Computed values

crystal & case & theory & remark & initial-state O 1s binding-energy shift (relative to its element's mean in the defect-free film) [eV] & initial-state O 1s binding-energy shift (relative to the same atom without the defect) [eV] \\
\hline
non-crystalline InGaZnO$_{4}$ formed by cooling at 270 kelvin per picosecond & O atom (bonded to 4 Zn; 2.83 Å from the defect) at an O vacancy holding one H (charge -1; as H on metal; the missing O was bonded to 1 In, 1 Ga and 2 Zn; nearest metals Ga at 1.9 Å, Zn at 2.1 Å, In at 2.3 Å, Ga at 2.4 Å and Zn at 2.5 Å) & DFT-r2SCAN & not checked against measurements; a learned potential made the glass; metals trap two of the electrons, and in HSE06 such forms are almost never as stable as charge +1; without the cell's charged background, about 0.2 eV higher per unit of positive charge; with the core hole its sign may differ & -0.11 & 0.17 \\